When Ga–N bond cleavage in Ga(OH)2(H2O)-NHGa(OH)2(H2O) (GaN cluster model) by HF2⁻ and NH4⁺ in aqueous solution (extra explicit H2O: 3, etchant: 1 mol/L, preassociated, pathway: metal binds incoming ligand first) is calculated with PBE0-D3(BJ)/SMD//B3LYP-D4 (remark: this method missed its lab check; includes the metal's uptake of water; the metal may hold too few waters; forms with a further bridge, which can be much lower, were left out), the G_rel of the product complex (25 °C, reference: infinitely separated reactants) is -43.3 kJ/mol.
When the aqueous cleavage of the Si-N bond of Si(NHSiH3)2(OH)-NHSiH3 (a cluster model of silicon nitride) by water (helped by F⁻) (3 further explicit waters, etchant at 1 mol/L, associative path) is calculated with r2SCAN-D4/SMD//B3LYP-D4 (remark: this method missed its lab check), the G_rel of the product complex (25 °C, reference: infinitely separated reactants) is -26.4 kJ/mol.
We ran ωB97M-V/C-PCM//B3LYP-D4 on the Si–N bond-breaking reaction between HF and Si(NH2)2F-NHSiH3 (silicon nitride in the cluster approximation) under aqueous conditions (associative pathway, 6 additional explicit waters, etchant concentration 1 mol/L) (remark: this method missed its lab check) and found that its G_rel of the product complex (25 °C, reference: infinitely separated reactants) is -90.0 kJ/mol.
We ran ωB97M-V/SMD//B3LYP-D4 on the aqueous cleavage of the Si-O bond of Si(OSi(OH)3)(OH)2-OSi(OH)3 (a cluster model of SiO2) by HF with H3O⁺ (explicit solvation by 3 extra waters, 1 molar etchant in preassociated form, associative channel) (remark: this method missed its lab check) and found that its G_rel of the product complex (25 °C, reference: infinitely separated reactants) is 3.8 kJ/mol.